{"formula": "Pd8AgZn2(100) slab", "sg": "C2/m, no. 12", "case": "film thickness 6.5 Å", "xc": "PET-OMAD-S (machine-learned potential)", "surface energy [J/m2]": 1.77}
{"formula": "SrNbO3", "sg": "R-3m, no. 166", "xc": "vdW-DF-C09", "density of states within about 0.4 eV of the Fermi level [states/eV per atom]": 0.238}